Calculated properties

1. C12H10Hg [P21/c]: r2SCAN+rVV10 effective mass of holes in the a direction 0.86 m₀, effective hole mass along the ab-plane normal 10 m₀, m*h,b 14 m₀
2. AuGeTe [P3m1]: r2SCAN formation enthalpy 0.04 eV/atom